Rb₂NaRuBr₆ (P2₁/c, No. 14) by r2SCAN+rVV10 → density ρ 4.28 g/cm^3, energy relative to competing phases 34 meV/atom, cohesive energy Ec 3.15 eV per atom
BeWO₄ (F-43m, No. 216) by G₀W₀@r2SCAN, before the exciton → calculated G₀W₀ quasiparticle gap (excitonic effects neglected) 7.96 eV
Ag₆Re₂O₈TeS (P2₁, No. 4) by DFT (r2SCAN) → cell volume per atom 19 Å3/atom
SiC (Aem2, No. 39) by DFT (r2SCAN) → density ρ 3.03 g/cm^3, energy relative to competing phases 184 meV/atom, cohesive energy Ec 6.26 eV per atom; vs expt.: SiC (phase not stated): density 3.2 g/cm³ (fiber); SiC (zincblende, F-43m): cohesive energy 6.15 eV per atom
Cs₄NbAsS₃ (P1, No. 1) by HSE06+D3 → calculated minimum direct band gap 2.57 eV, calculated fundamental gap including spin–orbit effects 2.46 eV, density ρ 4.22 g/cm^3, energy relative to competing phases 61 meV/atom
Zn₂Be₄SeS₅ (Cm, No. 8) by hybrid DFT (HSE06) → calculated minimum direct band gap 4.05 eV
SrGa₂O₄ (I-4, No. 82) by DFT (r2SCAN) → magnetic moment per atom 0.0 μ_B/atom
V₆MoSe₁₄ (P6₃/m, No. 176) by r2SCAN+D4 → compression modulus 40 GPa